Calculated properties

We ran DFT (PBEsol) on wurtzite ZnO with Mg on 50% of the cation sites ((0001) film at -2% biaxial strain, one quasi-random Zn24Mg24O48 cell, uniform polarization reversal through the layered hexagonal structure) (remark: not checked against measurements) and found that its polarization reversal barrier is 291.3 meV per formula unit and its energy of the switched state referenced to the as-built state, dopants staying on the same sites is -0.1 meV per formula unit.
When wz-Al0.67Sc0.33N with a cation-site Ga concentration of 16.7% ((0001) epitaxial film, biaxial strain of -1%, alloy modelled by one Al24Sc16Ga8N48 SQS, spatially uniform P reversal passing through hexagonal BN-like layers) is calculated with DFT (LDA) (remark: not checked against measurements), the polarization reversal barrier is 295.3 meV per formula unit and the energy of the switched state referenced to the as-built state, dopants staying on the same sites is 1.7 meV per formula unit.
When yttrium-doped Hf0.5Zr0.5O2 in the polar Pca2_1 phase, Y on 6.25% of cation sites with compensating V_O on 1.56% of O sites ((111)-oriented film at +2% biaxial strain, single Hf15Zr15Y2O63 special quasirandom structure, lowest unconstrained polarization-switching path found for 32 formula units) is calculated with r2SCAN+rVV10 (remark: not checked against measurements), the polarization reversal barrier is 20.5 meV per formula unit.
When wz-ZnO with a cation-site Cd concentration of 4.17% (zero stress, single Zn46Cd2O48 SQS, homogeneous polarization switching via the nonpolar h-BN-like phase) is calculated with HSE06 on r2SCAN+rVV10 geometries (remark: not checked against measurements), the polarization reversal barrier is 131.0 meV per formula unit.
We ran DFT (r2SCAN) on gallium-doped ZrO2 in the polar Pca2_1 phase, Ga on 12.5% of cation sites with compensating V_O on 3.12% of O sites (zero stress, single Zr28Ga4O62 SQS, homogeneous polarization switching via Pbcm, O ions crossing the cation planes) (remark: not checked against measurements; the polar phase is strongly distorted; includes an atom's hop to another site) and found that its polarization reversal barrier is 152.6 meV per formula unit, its energy of the switched state referenced to the as-built state, dopants staying on the same sites is 22.0 meV per formula unit and its ferroelectric polarization Ps along c, half of the total reversal 2P_s is 78.6 μC/cm2.
We ran DFT (PBEsol) on wz-Al0.75Sc0.25N with a cation-site B concentration of 8.33% ((0001) epitaxial film, biaxial strain of -2%, alloy modelled by one Al32Sc12B4N48 SQS, spatially uniform P reversal passing through hexagonal BN-like layers) (remark: not checked against measurements) and found that its polarization reversal barrier is 260.5 meV per formula unit and its energy of the switched state referenced to the as-built state, dopants staying on the same sites is -11.8 meV per formula unit.
When w-Al0.75Sc0.25N with Ca at 12.5% of the metal sites and charge-balancing vacancies at 4.17% of the N sites (zero stress, single Al30Sc12Ca6N46 SQS, homogeneous polarization switching via the nonpolar h-BN-like phase) is calculated with HSE06 on r2SCAN+rVV10 geometries (remark: not checked against measurements; includes an atom's hop to another site), the polarization reversal barrier is 87.8 meV per formula unit.
When wz-GaN with a cation-site Sc concentration of 25% ((0001)-oriented film at 0% biaxial strain, single Ga36Sc12N48 special quasirandom structure, lowest unconstrained polarization-switching path found for 48 formula units) is calculated with DFT (r2SCAN) (remark: not checked against measurements), the polarization reversal barrier is 92.0 meV per formula unit.
We ran r2SCAN+rVV10 on wz-Ga0.75Sc0.25N with a cation-site La concentration of 16.7% (no applied stress, one quasirandom Ga28Sc12La8N48 supercell, lowest-energy route found for polarity inversion of 48 f.u., path unconstrained) (remark: not checked against measurements) and found that its polarization reversal barrier is 37.1 meV per formula unit.
When cation-codoped polar orthorhombic ZrO2 containing Y (6.25% of cation sites) and Nb (6.25% of cation sites) (ε = 0% (biaxial), (001) film, Zr28Y2Nb2O64 SQS supercell, uniform P reversal, spacer and polar layers trading places) is calculated with DFT (PBEsol) (remark: not checked against measurements), the polarization reversal barrier is 33.2 meV per formula unit, the energy of the switched state referenced to the as-built state, dopants staying on the same sites is -1.5 meV per formula unit and the ferroelectric polarization Ps along c, half of the total reversal 2P_s is 53.9 μC/cm2.
When Hf0.5Zr0.5O2 (Pca2₁) doped with Ce at 18.8% of the cation sublattice (zero stress, single Hf13Zr13Ce6O64 SQS, homogeneous polarization switching via Pbcm, O ions crossing the cation planes) is calculated with DFT (LDA) (remark: not checked against measurements), the polarization reversal barrier is 137.1 meV per formula unit, the energy of the switched state referenced to the as-built state, dopants staying on the same sites is 2.7 meV per formula unit and the ferroelectric polarization Ps along c, half of the total reversal 2P_s is 75.5 μC/cm2.
When wz-Al0.67Sc0.33N with a cation-site Y concentration of 8.33% ((0001) epitaxial film, biaxial strain of 0%, alloy modelled by one Al28Sc16Y4N48 SQS, spatially uniform P reversal passing through hexagonal BN-like layers) is calculated with DFT (LDA) (remark: not checked against measurements), the polarization reversal barrier is 173.5 meV per formula unit and the energy of the switched state referenced to the as-built state, dopants staying on the same sites is 4.4 meV per formula unit.